r²SCAN+rVV10 predicts that CrHfSe4 (P2/m) has a magnetization of 0.20 T and a spin polarisation at the Fermi level of 49 %.